crystal  space group  case  theory  result
hexagonal Au5Ag  P-62m  +2.25% shear strain between [0001] and [11-20]  r2SCAN+SOC  density of states within about 0.2 eV of the Fermi level 0.286 states/eV per atom
tetragonal B2NP  P-4m2  at 4 GPa  DFT (LDA)  volume 8.3 Å³ per atom
hexagonal Hf4SnPN2  P-6m2  -  hybrid DFT (HSE06)  elastic constant C33 317.1 GPa; elastic constant C44 127.6 GPa; Poisson's ratio (Hill average) 0.256; longitudinal speed of sound in a polycrystal 5.162 km/s; transverse speed of sound in a polycrystal 2.955 km/s; elastic Debye temperature 391.0 K
tetragonal La2W4SiGe3C2  I4mm  -1.6% uniaxial strain along [110]  hybrid DFT (HSE06)  density of states within about 0.4 eV of the Fermi level 0.297 states/eV per atom; energy relative to the unstrained cell 5.464 meV/atom; uniaxial stress, positive in tension -6.734 GPa
Co4Ni  Immm  -  DFT (r2SCAN)  net moment 1.62 μB per atom
Sr4NiPtCu2P4  Imm2  -  hybrid DFT (HSE06)  volume 20.8 Å³ per atom
rhombohedral In2Al5P3As4  R3m  -  hybrid DFT (HSE06)  volume 23.3 Å³ per atom
monoclinic InAl3AsSb3  Cm  +3% biaxial strain in the (001) plane  hybrid DFT (HSE06)  lattice constant a 14.80 Å; lattice constant b 4.470 Å; lattice constant c 7.389 Å; density 4.410 g/cm³; mean distance to the nearest neighbour 2.633 Å; shortest distance from In to its first shell of neighbours 2.786 Å